Relaxed structures from a DFT study of the reaction OH* + phenol → OPh* + H2O (surface group's replacement) on hydroxylated β-Ga2O3(010), with 5.8 terminal OH and 5.8 bridging OH per nm²

They can include metastable forms and reference structures, such as a clean host or a free molecule. Learned potentials proposed many of the starting structures, and made any amorphous part.

A slab (C6Ga48H38O89), relaxed in r2SCAN+rVV10 with the first 64 atoms held:
181
Lattice="11.595 0 0 -2.9132 11.8541 0 0 0 30" pbc="T T F"
H 0.086 2.013 6
H 5.876 2.017 6.003
H 3.481 5.823 6.08
H 9.279 5.826 6.08
H 0.776 6.104 6.14
H 6.575 6.106 6.142
H 3.143 9.469 6.338
H 8.938 9.467 6.337
O 2.661 6.245 6.365
O 8.458 6.245 6.366
O -0.102 5.953 6.536
O 5.697 5.956 6.537
O 2.764 10.25 6.752
O 8.56 10.249 6.75
O -0.211 1.915 6.909
O 5.583 1.913 6.912
H -0.789 7.461 7.335
H 5.008 7.463 7.335
H 4.661 0.448 7.402
H 10.461 0.448 7.402
H -1.98 11.414 7.382
H 3.818 11.414 7.382
H 4.384 3.201 7.571
H 10.173 3.206 7.567
Ga 0.117 4.928 8.009
Ga 5.914 4.929 8.009
Ga 2.827 6.977 7.999
Ga 8.624 6.977 8
O 1.466 0.061 8.066
O 7.263 0.061 8.067
O -1.32 7.886 8.054
O 4.477 7.888 8.054
O 1.3 11.826 8.139
O 7.098 11.827 8.137
O 1.547 3.789 8.156
O 7.344 3.789 8.156
O 4.306 3.982 8.152
O 10.102 3.982 8.155
O 1.374 8.075 8.207
O 7.172 8.075 8.207
Ga 1.709 9.922 8.244
Ga 7.506 9.922 8.243
Ga 1.116 1.959 8.26
Ga 6.912 1.959 8.261
Ga 2.921 4.041 9.534
Ga 8.717 4.042 9.535
Ga 4.236 1.048 9.645
Ga 10.034 1.049 9.644
O 2.686 2.036 9.598
O 8.483 2.036 9.598
O 0.06 5.902 9.586
O 5.857 5.903 9.587
O 2.857 5.961 9.554
O 8.654 5.961 9.555
Ga -0.029 7.827 9.558
Ga 5.768 7.827 9.558
O 0.17 9.835 9.603
O 5.967 9.835 9.604
Ga -1.381 10.825 9.586
Ga 4.416 10.825 9.586
O 2.834 9.941 9.747
O 8.632 9.941 9.747
O 0.026 1.931 9.768
O 5.823 1.93 9.769
O 4.15 3.976 11.046
O 9.946 3.979 11.049
O -1.294 7.88 11.039
O 4.502 7.883 11.037
O 1.541 3.844 11.133
O 7.338 3.848 11.134
Ga -0.035 4.835 11.066
Ga 5.761 4.838 11.069
Ga 2.896 7.003 11.07
Ga 8.694 7.002 11.075
O 1.33 8.014 11.14
O 7.128 8.016 11.138
O 4.276 0.046 11.188
O 10.072 0.051 11.19
Ga 1.33 1.866 11.221
Ga 7.127 1.869 11.221
Ga 1.55 9.992 11.215
Ga 7.348 9.996 11.211
O -1.401 11.813 11.158
O 4.395 11.814 11.158
Ga 2.986 4.035 12.561
Ga 8.779 4.045 12.565
O 0.051 5.9 12.565
O 5.842 5.906 12.567
O 2.815 5.954 12.585
O 8.609 5.962 12.595
Ga -0.129 7.817 12.565
Ga 5.672 7.823 12.556
O 5.887 9.803 12.648
Ga 4.356 1.057 12.735
Ga 10.149 1.068 12.736
O 0.175 1.919 12.745
O 5.97 1.919 12.745
O 2.78 2.054 12.66
O 8.571 2.062 12.659
O 0.091 9.798 12.65
O 8.504 9.946 12.743
Ga -1.476 10.814 12.716
Ga 4.318 10.816 12.715
O 2.707 9.942 12.75
O 4.297 4.01 14
O 10.086 4.004 14.002
O -1.415 7.844 14.018
O 4.375 7.846 14.012
Ga 0.084 4.879 14.078
Ga 5.88 4.903 14.09
Ga 2.793 6.951 14.125
Ga 8.596 6.956 14.146
O 1.643 3.9 14.164
O 7.429 3.915 14.172
O 1.248 7.946 14.16
O 7.039 7.947 14.153
Ga 1.444 9.952 14.238
Ga 7.243 9.968 14.227
O 4.267 0.025 14.258
O 10.062 0.039 14.259
Ga 1.412 1.89 14.262
Ga 7.207 1.903 14.261
O -1.434 11.822 14.271
O 4.361 11.831 14.266
Ga 3.219 3.984 15.516
Ga 9.01 4.002 15.525
Ga -0.304 7.842 15.532
Ga 5.506 7.857 15.502
O 0.025 1.971 15.649
O 5.82 1.962 15.648
O 2.787 2.162 15.64
O 8.58 2.171 15.63
O 0.121 5.943 15.589
O 5.896 5.974 15.613
O 0.043 9.686 15.594
O 5.838 9.697 15.582
O 2.849 5.875 15.663
O 8.646 5.889 15.682
O 8.544 9.873 15.717
Ga 4.212 1.018 15.824
Ga 10.008 1.032 15.829
O 2.745 9.888 15.76
Ga -1.408 10.787 15.816
Ga 4.395 10.811 15.811
H -0.018 2.737 16.249
H 5.758 2.746 16.226
H -0.344 5.462 16.315
H 5.484 5.45 16.346
H 3.375 6.376 16.34
H 9.186 6.402 16.367
H 8.014 10.214 16.471
H 2.208 10.333 16.464
O 4.562 4.056 16.847
O 10.327 4.042 16.88
O -1.347 7.448 17
O 4.381 7.594 17
H 3.857 8.372 17.219
O 10.22 0.012 17.3
O 1.53 11.829 17.281
O -1.235 11.553 17.432
O 4.561 11.515 17.456
H -1.694 8.143 17.571
H 6.655 0.079 17.75
H 0.876 0.168 17.691
H 0.655 11.676 17.681
H 6.427 11.728 17.697
H 4.326 4.09 17.778
H 10.015 4.209 17.774
H 5.289 6.868 18.24
H 6.285 8.929 18.315
O 5.92 6.31 18.755
C 7.109 8.409 18.793
H 8.304 10.176 18.964
C 7.013 7.042 19.07
C 8.247 9.114 19.174
C 8.069 6.394 19.716
C 9.295 8.473 19.826
H 7.973 5.336 19.934
C 9.195 7.109 20.092
H -1.421 9.031 20.125
H -1.59 6.598 20.599

A slab (C6Ga48H38O89), relaxed in r2SCAN+rVV10 with the first 64 atoms held:
181
Lattice="11.595 0 0 -2.9132 11.8541 0 0 0 30" pbc="T T F"
H 0.086 2.013 6
H 5.876 2.017 6.003
H 3.481 5.823 6.08
H 9.279 5.826 6.08
H 0.776 6.104 6.14
H 6.575 6.106 6.142
H 3.143 9.469 6.338
H 8.938 9.467 6.337
O 2.661 6.245 6.365
O 8.458 6.245 6.366
O -0.102 5.953 6.536
O 5.697 5.956 6.537
O 2.764 10.25 6.752
O 8.56 10.249 6.75
O -0.211 1.915 6.909
O 5.583 1.913 6.912
H -0.789 7.461 7.335
H 5.008 7.463 7.335
H 4.661 0.448 7.402
H 10.461 0.448 7.402
H -1.98 11.414 7.382
H 3.818 11.414 7.382
H 4.384 3.201 7.571
H 10.173 3.206 7.567
Ga 0.117 4.928 8.009
Ga 5.914 4.929 8.009
Ga 2.827 6.977 7.999
Ga 8.624 6.977 8
O 1.466 0.061 8.066
O 7.263 0.061 8.067
O -1.32 7.886 8.054
O 4.477 7.888 8.054
O 1.3 11.826 8.139
O 7.098 11.827 8.137
O 1.547 3.789 8.156
O 7.344 3.789 8.156
O 4.306 3.982 8.152
O 10.102 3.982 8.155
O 1.374 8.075 8.207
O 7.172 8.075 8.207
Ga 1.709 9.922 8.244
Ga 7.506 9.922 8.243
Ga 1.116 1.959 8.26
Ga 6.912 1.959 8.261
Ga 2.921 4.041 9.534
Ga 8.717 4.042 9.535
Ga 4.236 1.048 9.645
Ga 10.034 1.049 9.644
O 2.686 2.036 9.598
O 8.483 2.036 9.598
O 0.06 5.902 9.586
O 5.857 5.903 9.587
O 2.857 5.961 9.554
O 8.654 5.961 9.555
Ga -0.029 7.827 9.558
Ga 5.768 7.827 9.558
O 0.17 9.835 9.603
O 5.967 9.835 9.604
Ga -1.381 10.825 9.586
Ga 4.416 10.825 9.586
O 2.834 9.941 9.747
O 8.632 9.941 9.747
O 0.026 1.931 9.768
O 5.823 1.93 9.769
O 4.149 3.981 11.047
O 9.946 3.976 11.048
O -1.292 7.882 11.038
O 4.504 7.879 11.044
O 1.541 3.85 11.134
O 7.338 3.846 11.132
Ga -0.039 4.837 11.069
Ga 5.763 4.837 11.065
Ga 2.896 7 11.075
Ga 8.696 7.004 11.073
O 1.331 8.014 11.136
O 7.127 8.013 11.142
O 4.276 0.05 11.19
O 10.074 0.047 11.187
Ga 1.331 1.867 11.22
Ga 7.127 1.868 11.221
Ga 1.552 9.994 11.213
Ga 7.346 9.992 11.213
O -1.402 11.813 11.157
O 4.397 11.813 11.158
Ga 2.978 4.044 12.558
Ga 8.783 4.04 12.567
O 0.051 5.903 12.566
O 5.842 5.9 12.567
O 2.82 5.967 12.602
O 8.611 5.958 12.587
Ga -0.121 7.819 12.562
Ga 5.671 7.817 12.568
O 0.094 9.802 12.644
Ga 4.351 1.067 12.735
Ga 10.152 1.064 12.731
O 0.172 1.924 12.741
O 5.97 1.924 12.744
O 2.772 2.061 12.657
O 8.575 2.055 12.656
O 5.89 9.795 12.65
O 2.713 9.936 12.744
O 8.504 9.94 12.746
Ga -1.477 10.809 12.712
Ga 4.323 10.813 12.715
O 4.275 3.999 14
O 10.086 4.013 14.003
O -1.414 7.851 14.009
Ga 0.073 4.906 14.094
Ga 5.876 4.859 14.066
Ga 8.61 6.943 14.137
Ga 2.807 6.981 14.138
O 4.403 7.846 14.052
O 1.627 3.915 14.182
O 7.44 3.901 14.158
O 1.245 7.95 14.15
O 7.057 7.939 14.173
Ga 1.443 9.957 14.227
Ga 7.25 9.969 14.235
O 4.273 0.03 14.255
O 10.061 0.036 14.253
Ga 1.396 1.885 14.262
Ga 7.219 1.896 14.256
O -1.437 11.819 14.262
O 4.36 11.827 14.267
Ga 3.174 3.981 15.5
Ga 9.018 3.998 15.542
Ga 5.571 7.842 15.524
Ga -0.315 7.857 15.532
O 5.815 1.981 15.63
O 2.774 2.145 15.621
O 8.58 2.169 15.641
O 5.883 5.907 15.588
O 0.121 5.976 15.61
O 0.047 9.696 15.587
O 5.849 9.705 15.576
O 0.022 1.956 15.652
O 2.866 5.909 15.68
O 8.654 5.882 15.673
O 2.752 9.852 15.724
O 8.542 9.897 15.749
Ga 4.212 1.023 15.821
Ga 10.005 1.024 15.825
Ga -1.4 10.804 15.816
Ga 4.391 10.789 15.806
H -0.089 2.773 16.186
H 5.811 2.726 16.251
H 5.382 5.449 16.297
H -0.336 5.462 16.325
H 3.398 6.339 16.383
H 9.178 6.4 16.363
H 2.22 10.235 16.458
H 8.005 10.305 16.471
O 10.423 4.049 16.803
O 4.422 4.051 16.907
O -1.401 7.524 16.998
O 4.758 7.509 17.169
O 4.459 0.01 17.293
H -1.897 8.274 17.341
O 7.297 11.844 17.289
O 4.51 11.515 17.448
O -1.218 11.555 17.437
H 4.483 8.304 17.637
H 0.882 0.136 17.721
H 10.145 4.008 17.729
H 0.674 11.704 17.697
H 6.425 11.686 17.69
H 3.648 11.845 17.736
H 4.07 3.931 17.794
H 6.34 4.562 17.887
H 6.343 6.928 18.082
H 7.476 2.47 18.547
C 7.259 4.604 18.457
O 7.234 7.026 18.473
C 7.89 3.427 18.848
C 7.794 5.844 18.821
C 9.059 3.469 19.604
C 8.972 5.889 19.567
H 9.386 6.854 19.832
H 9.546 2.552 19.91
C 9.589 4.71 19.958
H -1.097 4.76 20.547

A slab (C6Ga48H38O89), relaxed in r2SCAN+rVV10 with the first 64 atoms held:
181
Lattice="11.595 0 0 -2.9132 11.8541 0 0 0 30" pbc="T T F"
H 0.086 2.013 6
H 5.876 2.017 6.003
H 3.481 5.823 6.08
H 9.279 5.826 6.08
H 0.776 6.104 6.14
H 6.575 6.106 6.142
H 3.143 9.469 6.338
H 8.938 9.467 6.337
O 2.661 6.245 6.365
O 8.458 6.245 6.366
O -0.102 5.953 6.536
O 5.697 5.956 6.537
O 2.764 10.25 6.752
O 8.56 10.249 6.75
O -0.211 1.915 6.909
O 5.583 1.913 6.912
H -0.789 7.461 7.335
H 5.008 7.463 7.335
H 4.661 0.448 7.402
H 10.461 0.448 7.402
H -1.98 11.414 7.382
H 3.818 11.414 7.382
H 4.384 3.201 7.571
H 10.173 3.206 7.567
Ga 0.117 4.928 8.009
Ga 5.914 4.929 8.009
Ga 2.827 6.977 7.999
Ga 8.624 6.977 8
O 1.466 0.061 8.066
O 7.263 0.061 8.067
O -1.32 7.886 8.054
O 4.477 7.888 8.054
O 1.3 11.826 8.139
O 7.098 11.827 8.137
O 1.547 3.789 8.156
O 7.344 3.789 8.156
O 4.306 3.982 8.152
O 10.102 3.982 8.155
O 1.374 8.075 8.207
O 7.172 8.075 8.207
Ga 1.709 9.922 8.244
Ga 7.506 9.922 8.243
Ga 1.116 1.959 8.26
Ga 6.912 1.959 8.261
Ga 2.921 4.041 9.534
Ga 8.717 4.042 9.535
Ga 4.236 1.048 9.645
Ga 10.034 1.049 9.644
O 2.686 2.036 9.598
O 8.483 2.036 9.598
O 0.06 5.902 9.586
O 5.857 5.903 9.587
O 2.857 5.961 9.554
O 8.654 5.961 9.555
Ga -0.029 7.827 9.558
Ga 5.768 7.827 9.558
O 0.17 9.835 9.603
O 5.967 9.835 9.604
Ga -1.381 10.825 9.586
Ga 4.416 10.825 9.586
O 2.834 9.941 9.747
O 8.632 9.941 9.747
O 0.026 1.931 9.768
O 5.823 1.93 9.769
O 4.151 3.977 11.046
O 9.946 3.98 11.048
O -1.293 7.88 11.038
O 4.504 7.883 11.038
O 1.541 3.845 11.132
O 7.338 3.848 11.133
Ga -0.035 4.837 11.069
Ga 5.761 4.839 11.07
Ga 2.898 7.004 11.069
Ga 8.694 7.003 11.073
O 1.331 8.014 11.139
O 7.128 8.017 11.139
O 4.276 0.047 11.188
O 10.071 0.05 11.189
Ga 1.329 1.866 11.219
Ga 7.127 1.869 11.221
Ga 1.55 9.992 11.215
Ga 7.348 9.995 11.214
O -1.401 11.812 11.158
O 4.395 11.813 11.158
Ga 2.983 4.038 12.559
Ga 8.779 4.045 12.562
O 0.052 5.902 12.568
O 5.843 5.906 12.57
O 2.817 5.957 12.584
O 8.608 5.962 12.592
Ga -0.127 7.819 12.563
Ga 5.67 7.824 12.561
O 0.092 9.799 12.648
Ga 4.354 1.061 12.733
Ga 10.148 1.065 12.735
O 0.172 1.92 12.74
O 5.969 1.922 12.743
O 2.777 2.056 12.659
O 8.572 2.063 12.66
O 5.888 9.802 12.651
O 8.504 9.944 12.747
Ga -1.476 10.813 12.717
Ga 4.32 10.815 12.716
O 2.708 9.94 12.751
O 4.293 4.008 13.999
O 10.084 4.012 14
O -1.416 7.845 14.012
O 4.38 7.848 14.017
Ga 0.08 4.891 14.087
Ga 5.876 4.901 14.092
Ga 2.799 6.953 14.125
Ga 8.596 6.958 14.139
O 1.637 3.907 14.162
O 7.427 3.914 14.172
O 1.249 7.944 14.164
O 7.039 7.945 14.161
Ga 1.447 9.953 14.239
Ga 7.246 9.965 14.237
O 4.269 0.027 14.254
O 10.059 0.036 14.257
Ga 1.405 1.892 14.257
Ga 7.204 1.901 14.26
O -1.435 11.825 14.27
O 4.359 11.832 14.264
Ga 3.206 3.987 15.507
Ga 9.007 3.999 15.519
Ga -0.307 7.848 15.527
Ga 5.511 7.855 15.517
O 0.011 1.988 15.623
O 5.811 1.969 15.644
O 2.777 2.163 15.635
O 8.576 2.17 15.633
O 0.104 5.95 15.609
O 5.878 5.962 15.622
O 0.043 9.693 15.581
O 5.84 9.699 15.592
O 2.843 5.875 15.661
O 8.642 5.886 15.67
O 8.545 9.872 15.734
Ga 4.204 1.022 15.817
Ga 10.005 1.032 15.825
O 2.748 9.895 15.771
Ga -1.408 10.796 15.819
Ga 4.403 10.819 15.816
H -0.022 2.745 16.234
H 5.748 2.755 16.218
H -0.362 5.466 16.332
H 5.442 5.457 16.35
H 3.376 6.375 16.34
H 9.154 6.401 16.363
H 2.209 10.349 16.468
H 8.017 10.261 16.471
O 4.524 4.059 16.868
O 10.322 4.051 16.877
O -1.37 7.518 17.006
O 4.342 7.606 16.99
H 3.749 8.361 17.093
O 10.295 0.003 17.273
O 1.515 11.839 17.278
H -1.803 8.287 17.393
O -1.232 11.542 17.441
O 4.552 11.596 17.428
H 6.636 0.166 17.684
H 0.639 11.679 17.677
H 6.549 11.672 17.736
H 4.23 3.961 17.778
H 10.01 4.071 17.785
H -2.085 11.85 17.778
H 5.731 7.517 18.074
O 6.691 7.43 18.265
C 7.097 8.48 19.029
H 5.21 9.517 19.019
H 9.061 7.656 19.241
C 6.235 9.522 19.37
C 8.418 8.496 19.474
C 6.705 10.579 20.138
C 8.878 9.568 20.228
H 6.027 11.387 20.391
H -1.685 9.579 20.559
C 8.028 10.616 20.563
H 8.391 11.448 21.153

A slab (C6Ga48H38O89), relaxed in r2SCAN+rVV10 with the first 64 atoms held:
181
Lattice="11.595 0 0 -2.9132 11.8541 0 0 0 30" pbc="T T F"
H 0.086 2.013 6
H 5.876 2.017 6.003
H 3.481 5.823 6.08
H 9.279 5.826 6.08
H 0.776 6.104 6.14
H 6.575 6.106 6.142
H 3.143 9.469 6.338
H 8.938 9.467 6.337
O 2.661 6.245 6.366
O 8.458 6.245 6.366
O -0.102 5.953 6.536
O 5.697 5.956 6.538
O 8.56 10.249 6.75
O 2.764 10.25 6.752
O -0.211 1.915 6.909
O 5.583 1.913 6.912
H -0.789 7.461 7.334
H 5.008 7.463 7.335
H 4.661 0.448 7.402
H 10.461 0.448 7.402
H -1.98 11.414 7.382
H 3.818 11.414 7.382
H 4.384 3.201 7.571
H 10.173 3.206 7.567
Ga 0.117 4.928 8.009
Ga 5.914 4.929 8.009
Ga 2.827 6.977 7.999
Ga 8.624 6.977 8
O 1.466 0.061 8.066
O 7.262 0.062 8.067
O -1.32 7.886 8.054
O 4.476 7.888 8.054
O 1.3 11.826 8.138
O 7.098 11.827 8.137
O 1.547 3.789 8.156
O 7.344 3.789 8.156
O 4.306 3.982 8.152
O 10.102 3.982 8.155
O 1.374 8.075 8.206
O 7.172 8.075 8.206
Ga 1.709 9.922 8.244
Ga 7.506 9.922 8.244
Ga 1.116 1.959 8.26
Ga 6.912 1.959 8.261
Ga 2.921 4.041 9.534
Ga 8.717 4.042 9.535
Ga 4.236 1.048 9.644
Ga 10.034 1.049 9.644
O 2.686 2.036 9.598
O 8.483 2.036 9.598
O 0.06 5.902 9.586
O 5.857 5.903 9.587
O 2.857 5.961 9.554
O 8.654 5.961 9.554
Ga -0.03 7.827 9.558
Ga 5.768 7.827 9.558
O 0.17 9.834 9.603
O 5.967 9.835 9.604
Ga -1.381 10.825 9.586
Ga 4.416 10.825 9.586
O 2.834 9.941 9.747
O 8.632 9.941 9.747
O 0.026 1.931 9.768
O 5.823 1.93 9.769
O -1.29 7.884 11.039
O 4.505 7.878 11.042
O 7.34 3.85 11.132
O 1.539 3.851 11.134
O 4.148 3.982 11.051
O 9.943 3.982 11.058
Ga -0.04 4.842 11.074
Ga 5.764 4.837 11.07
Ga 2.895 7.005 11.067
Ga 8.699 7.005 11.068
O 1.329 8.016 11.136
O 7.126 8.008 11.138
O 10.076 0.043 11.185
O 4.275 0.053 11.191
Ga 1.328 1.871 11.222
Ga 7.128 1.872 11.218
Ga 1.547 9.997 11.211
Ga 7.347 9.988 11.212
O -1.407 11.815 11.157
O 4.398 11.814 11.155
O 8.576 2.056 12.648
Ga 2.974 4.049 12.562
Ga 8.783 4.048 12.587
O 0.038 5.902 12.579
O 5.842 5.891 12.582
O 2.806 5.966 12.586
O 8.615 5.969 12.587
Ga -0.121 7.824 12.564
Ga 5.673 7.807 12.564
O 0.096 9.813 12.642
O 5.892 9.785 12.647
Ga 4.352 1.073 12.735
Ga 10.152 1.063 12.726
O 0.168 1.931 12.744
O 5.97 1.93 12.741
O 2.772 2.067 12.659
O 2.709 9.938 12.743
O 8.508 9.918 12.741
Ga -1.482 10.808 12.709
Ga 4.326 10.801 12.702
O 4.256 4.026 14.019
O 10.051 4.018 14.049
O 4.395 7.83 14.028
O -1.407 7.878 14.013
Ga 0.044 4.893 14.104
Ga 5.867 4.859 14.089
Ga 2.789 6.978 14.118
Ga 8.617 6.97 14.122
O 1.24 7.964 14.147
O 10.082 0.009 14.231
Ga 7.236 1.883 14.236
O 1.611 3.916 14.184
O 7.436 3.913 14.16
O 7.038 7.926 14.183
Ga 7.248 9.946 14.231
Ga 1.445 9.978 14.227
O 4.372 11.814 14.248
O 4.282 0.054 14.266
Ga 1.406 1.894 14.261
O -1.435 11.826 14.256
Ga 3.148 4.007 15.521
Ga 5.514 7.843 15.529
Ga -0.293 7.866 15.527
O 5.837 2.012 15.609
O 8.611 2.113 15.588
O 2.784 2.162 15.623
Ga 8.95 3.983 15.602
O 0.1 5.974 15.611
O 0.057 9.71 15.588
O 5.845 9.695 15.586
O 0.039 1.946 15.663
O 2.822 5.933 15.661
O 5.869 5.88 15.675
O 8.682 5.945 15.667
O 2.75 9.88 15.731
O 8.55 9.894 15.743
Ga 10.033 0.995 15.796
Ga 4.236 1.066 15.829
Ga -1.393 10.81 15.806
Ga 4.396 10.801 15.797
H -0.094 2.764 16.19
H 6.068 2.601 16.341
H 5.207 5.44 16.287
H -0.353 5.48 16.338
H 9.216 6.462 16.344
H 3.342 6.424 16.352
H 2.217 10.293 16.449
H 8.015 10.312 16.46
O 10.387 4.031 16.845
H 6.945 4.975 16.766
O 4.356 4.137 16.95
O 7.342 4.115 17.043
O -1.34 7.554 17.032
O 4.5 7.528 17.051
O 4.483 0.029 17.289
O 7.308 11.824 17.276
H -1.738 8.341 17.416
H 4.128 8.324 17.443
O -1.204 11.538 17.439
O 4.513 11.551 17.433
H 0.918 0.163 17.712
H 0.696 11.721 17.689
H 6.431 11.653 17.658
H 3.64 11.846 17.729
H 10.135 3.956 17.771
H 3.972 4.315 17.812
H 8.116 1.993 18.282
C 7.573 4.064 18.407
H 7.036 6.115 18.757
C 8.005 2.855 18.933
C 7.383 5.187 19.199
C 8.264 2.781 20.297
C 7.641 5.091 20.561
H 8.601 1.843 20.72
C 8.085 3.894 21.111
H 7.496 5.96 21.191
H 8.288 3.828 22.173

A slab (C6Ga48H36O88), relaxed in r2SCAN+rVV10 with the first 64 atoms held:
178
Lattice="11.595 0 0 -2.9132 11.8541 0 0 0 30" pbc="T T F"
H 0.086 2.013 6
H 5.876 2.017 6.003
H 3.481 5.823 6.08
H 9.279 5.826 6.08
H 0.776 6.104 6.14
H 6.575 6.106 6.142
H 3.143 9.469 6.338
H 8.938 9.467 6.337
O 2.661 6.245 6.365
O 8.458 6.245 6.366
O -0.102 5.953 6.536
O 5.697 5.956 6.537
O 2.764 10.25 6.752
O 8.56 10.249 6.75
O -0.211 1.915 6.909
O 5.583 1.913 6.912
H -0.789 7.461 7.335
H 5.008 7.463 7.335
H 4.661 0.448 7.402
H 10.461 0.448 7.402
H -1.98 11.414 7.382
H 3.818 11.414 7.382
H 4.384 3.201 7.571
H 10.173 3.206 7.567
Ga 0.117 4.928 8.009
Ga 5.914 4.929 8.009
Ga 2.827 6.977 7.999
Ga 8.624 6.977 8
O 1.466 0.061 8.066
O 7.263 0.061 8.067
O -1.32 7.886 8.054
O 4.477 7.888 8.054
O 1.3 11.826 8.139
O 7.098 11.827 8.137
O 1.547 3.789 8.156
O 7.344 3.789 8.156
O 4.306 3.982 8.152
O 10.102 3.982 8.155
O 1.374 8.075 8.207
O 7.172 8.075 8.207
Ga 1.709 9.922 8.244
Ga 7.506 9.922 8.243
Ga 1.116 1.959 8.26
Ga 6.912 1.959 8.261
Ga 2.921 4.041 9.534
Ga 8.717 4.042 9.535
Ga 4.236 1.048 9.645
Ga 10.034 1.049 9.644
O 2.686 2.036 9.598
O 8.483 2.036 9.598
O 0.06 5.902 9.586
O 5.857 5.903 9.587
O 2.857 5.961 9.554
O 8.654 5.961 9.555
Ga -0.029 7.827 9.558
Ga 5.768 7.827 9.558
O 0.17 9.835 9.603
O 5.967 9.835 9.604
Ga -1.381 10.825 9.586
Ga 4.416 10.825 9.586
O 2.834 9.941 9.747
O 8.632 9.941 9.747
O 0.026 1.931 9.768
O 5.823 1.93 9.769
O 9.947 3.98 11.048
O -1.293 7.88 11.039
O 4.505 7.876 11.043
O 1.543 3.85 11.136
O 7.337 3.851 11.132
O 4.15 3.984 11.052
Ga -0.035 4.838 11.069
Ga 5.761 4.846 11.08
Ga 2.896 6.999 11.073
Ga 8.696 7.003 11.072
O 1.329 8.011 11.137
O 7.128 8.011 11.141
O 4.277 0.047 11.185
O 10.073 0.048 11.188
Ga 1.329 1.872 11.222
Ga 7.127 1.872 11.219
Ga 1.547 9.99 11.209
Ga 7.348 9.991 11.212
O -1.403 11.816 11.157
O 4.394 11.817 11.152
Ga 2.989 4.045 12.573
Ga 8.779 4.045 12.561
O 0.051 5.9 12.572
O 5.844 5.896 12.593
O 2.821 5.965 12.598
O 8.611 5.962 12.591
Ga -0.127 7.817 12.564
Ga 5.673 7.812 12.566
O 0.088 9.803 12.642
O 5.894 9.793 12.644
Ga 4.35 1.067 12.724
Ga 10.153 1.07 12.73
O 0.177 1.924 12.748
O 5.963 1.933 12.747
O 2.775 2.061 12.654
O 8.573 2.062 12.651
O 2.708 9.93 12.737
O 8.506 9.938 12.746
Ga -1.48 10.817 12.714
Ga 4.321 10.801 12.697
O 4.289 3.989 14.014
O 10.086 4.011 14.002
O -1.418 7.848 14.017
O 4.392 7.86 14.033
Ga 0.084 4.887 14.09
Ga 5.87 4.881 14.121
Ga 2.801 6.986 14.127
Ga 8.6 6.955 14.136
O 4.27 0.034 14.239
O 10.076 0.036 14.25
Ga 7.207 1.893 14.241
O 1.639 3.904 14.184
O 7.435 3.91 14.166
O 7.045 7.943 14.174
O 1.236 7.951 14.151
Ga 1.434 9.964 14.219
Ga 7.241 9.966 14.228
O 4.385 11.819 14.233
Ga 1.43 1.895 14.263
O -1.433 11.826 14.268
Ga 3.208 3.999 15.545
Ga 8.994 3.994 15.511
Ga -0.303 7.85 15.528
Ga 5.529 7.844 15.523
O 2.828 2.154 15.621
O 8.591 2.158 15.611
O 2.825 5.912 15.646
O 5.86 5.941 15.643
O 0.091 5.953 15.608
O 0.04 9.694 15.581
O 5.837 9.705 15.586
O 0.045 1.961 15.658
O 8.637 5.891 15.679
O 2.735 9.894 15.712
O 8.531 9.89 15.738
Ga 4.252 1.015 15.815
Ga 10.022 1.03 15.812
O 5.9 1.939 15.75
Ga -1.407 10.797 15.811
Ga 4.378 10.793 15.781
H -0.019 2.743 16.236
H -0.362 5.467 16.337
H 6.452 1.509 16.45
H 5.352 5.457 16.356
H 3.283 6.364 16.388
H 9.168 6.394 16.362
H 2.202 10.269 16.452
H 7.999 10.309 16.456
O 10.313 4.04 16.865
O 4.288 4.305 17.017
O -1.354 7.529 17.024
O 4.458 7.632 17.047
O 7.322 0.073 17.204
O 1.47 11.828 17.283
O 7.305 11.846 17.28
H 4.711 3.519 17.375
H -1.717 8.315 17.442
O -1.27 11.491 17.463
H 0.575 11.7 17.65
H 0.829 0.076 17.739
H 6.43 11.698 17.674
H 10.013 4.031 17.778
H 3.805 11.618 17.895
C 4.394 8.485 18.085
H 2.252 8.416 18.178
H 6.52 8.741 18.258
C 3.149 8.839 18.617
C 5.552 9.021 18.662
C 3.069 9.723 19.686
C 5.463 9.899 19.732
H 2.095 9.995 20.076
C 4.222 10.262 20.248
H 6.371 10.303 20.166
H 4.156 10.95 21.081
